Simulation summary

Task: estimate the LAK ΔSCF on r2SCAN geometries result for an O atom (of a hydroxyl; neighbours Ga at 1.86 Å (which has 5 O), In at 2.17 Å (6 O); H at 1.035 Å; 1.03 Å from the defect) at interstitial H (charge +1; as a hydroxyl; nearest metals Ga at 2.3 Å, Zn at 2.6 Å, In at 2.8 Å, In at 2.9 Å and In at 3.0 Å) in amorphous InGaZnO4 (a-InGaZnO4) (remark: a learned potential made the glass; includes a lasting rearrangement of the glass; without the cell's charged background, about 0.2 eV higher per unit of positive charge).
Answer: core-electron binding energy shift ΔCEBE of O 1s from the O mean in the defect-free film 0.70 eV

Task: estimate the r2SCAN ΔSCF result for a hydroxyl's O at an O vacancy holding two H (charge +2) in amorphous InGaZnO_x (In/Ga/Zn molar ratio 2/1/2) (remark: a learned potential made the glass; without the cell's charged background, about 0.2 eV higher per unit of positive charge; some sites aren't minima in HSE06).
Answer: mean O 1s binding energy of 4 sites minus that of all O atoms in the defect-free film 1.35 eV, lowest of 4 site-resolved oxygen 1s binding-energy shifts, with the oxygen mean in the defect-free film taken as zero 1.04 eV and O 1s core-level binding energy shift relative to the O average in the defect-free film (maximum over 4 sites) 1.74 eV

Task: estimate the PBEsol ΔSCF on HSE06 geometries result for an O atom (bonded to 2 Hf at 2.13 to 2.20 Å and 2 Zr at 2.13 to 2.27 Å; 5.3 Å into the orthorhombic Hf0.5Zr0.5O2 from the interface) in a stack of layer of (100)-oriented o-Hf0.5Zr0.5O2 with an amorphous SiO2 underlayer (remark: atoms' shifts narrowly missed their lab check; one small model of the interface; the alloy is an ordered stand-in).
Answer: O 1s photoelectron peak shift in binding energy, zeroed at the mean line within the orthorhombic Hf0.5Zr0.5O2 film 0.28 eV, initial-state part of the O 1s shift (relative to the mean line inside the orthorhombic Hf0.5Zr0.5O2) 0.23 eV and final-state (screening) part of the O 1s shift (relative to the mean line inside the orthorhombic Hf0.5Zr0.5O2) 0.05 eV

Task: estimate the PBEsol ΔSCF on r2SCAN+rVV10 geometries result for an O atom (in C11H20O2; bonded to C, and to Si of the surface; accepting an H bond from O) of reacted 2,2,6,6-tetramethyl-3,5-heptanedione (enol) (turned into C12H23O2 (with CH3 from the slab, on Si)) on a-SiO2 with CH3 bonded to surface Si at 4.1 groups/nm² (adsorbed at a surface density of 0.34 × 10¹⁴ per cm²) (remark: not checked against measurements; one small patch, and a learned potential made the glass; other products may be lower).
Answer: core-level O 1s binding-energy shift (relative to O bonded to C in gaseous Hthd) 0.13 eV

Q: What does r2SCAN ΔSCF give for a Ge substitutional on In (Ge_In) in bixbyite indium oxide (charge +1, on the In site with 6 O at 2.18 Å, atom: O with 1 Ge at 1.95 Å and 3 In at 2.20 to 2.29 Å, 2.0 Å from the defect) (remark: such values missed their lab check)?
A: The change in oxygen 1s binding energy from its perfect-crystal value is 0.58 eV, the initial-state component of the oxygen 1s XPS chemical shift, referenced to the defect-free host is 0.58 eV and the final-state term of the O 1s CLS (referenced to the defect-free bulk) is 0.00 eV.

Q: What does PBEsol ΔSCF on HSE06 geometries give for an O atom (bonded to 2 Si at 1.62 to 1.64 Å with an angle of 141°; 3.0 Å into the amorphous SiO2 from the Si/SiO2 interface at the channel's lower face) in a stack of La-incorporated HfO2/SiO2 on Si(001) (remark: atoms' shifts narrowly missed their lab check; one small model of the interface)?
A: The O 1s BE shift (vs. mean line inside the a-SiO2 on top of the channel) is -0.06 eV, the initial-state term of the O 1s XPS chemical shift, measured from the mean peak position within the amorphous SiO2 layer on the upper channel surface is 0.06 eV and the O 1s final-state shift vs. the mean peak position inside the a-SiO2 on the channel's top face is -0.12 eV.

Task: estimate the RPBE ΔSCF on r2SCAN+rVV10 geometries result for an O atom (bonded to S, and to Cu of the surface) of intact adsorbed SO2 on clean Cu(111) surface (adsorbed at a surface density of 1.14 × 10¹⁴ per cm²) (remark: not checked against measurements).
Answer: ΔE_B(O 1s) relative to S-bonded O in SO2 gas with the surface's pre-adsorption work function added -4.93 eV

Task: estimate the r2SCAN ΔSCF result for an O atom (neighbours Ga at 1.81 Å (which has 4 O), Ga at 1.90 Å (3 O), Ga at 2.04 Å (5 O); 2.89 Å from the defect) at an O vacancy (charge 0; the missing O was bonded to 1 In and 2 Ga; nearest metals Ga at 1.3 Å, Ga at 1.6 Å, In at 2.2 Å, In at 3.4 Å and Ga at 3.4 Å) in amorphous InGaZnO_x (In/Ga/Zn molar ratio 1/4/1) (remark: not checked against measurements; a learned potential made the glass).
Answer: core-electron binding energy shift ΔCEBE of O 1s from the O mean in the defect-free film -0.04 eV